Calculated properties

Calculations on a C–vacancy defect pair (C_N–Vac_N) in cubic BN (charge +1, spin 1/2, about Cs symmetry, nucleus: B with 1 C at 1.49 Å and 2 N at 1.50 Å, 2.94 Å from the atom with the most spin) with DD-PBE0 on HSE06 geometries yield an isotropic ¹¹B hyperfine coupling constant of 4.96 MHz, a ¹¹B anisotropic hyperfine constant b (A∥ = a + 2b) of 4.84 MHz, a ¹¹B quadrupolar coupling constant C_Q of 4.04 MHz and a Voronoi atomic spin population ρ of 0.091 electrons.